formula	symmetry	system	observed	functional	result
Ba2HFI2	#115	-	-	DD-r2SCANH	calculated smallest direct gap 5.609 eV
AlSiCN	P3m1	-3% biaxial strain in the (11-20) plane	-	PET-OMAD-S+D3(BJ) (machine-learned potential)	volume 9.8 Å³ per atom
Cs2AuAs	Cmcm	at 6 GPa	-	HSE06	calculated smallest direct gap 1.292 eV
SrMgLa2	#225	-	-	PBEsol	density of states within about 0.2 eV of the Fermi level 1.030 states/eV per atom; mean Fermi velocity 3.268 10⁵ m/s; shear modulus (Hill average) 12.59 GPa; Young's modulus (Hill average) 32.73 GPa; elastic constant C11 31.44 GPa; elastic constant C12 25.11 GPa
β-As2Te3	R-3m	-1.6% biaxial strain in the (0001) plane	unstrained As2Te3 (monoclinic, C2/m): band gap = 1.0 eV (0 K)	HSE06+D3(BJ)	calculated band gap 0.21 eV
ordered Sn0.125Ge0.25Si0.625	#25	under biaxial strain of -3.6% in the (100) plane, other dimensions fixed	-	GFN1-xTB (tight binding)	energy relative to the unstrained cell 37.89 meV/atom; mean in-plane stress, positive in tension -7.630 GPa
ordered Cs0.5Rb1.5Se	#115	-	-	SevenNet-l3i5 (machine-learned potential)	lowest optical phonon at the zone centre (negative if imaginary) 35.61 cm⁻¹
Co3PdSi4	#146	-	-	LDA	density of states within about 0.2 eV of the Fermi level 0.422 states/eV per atom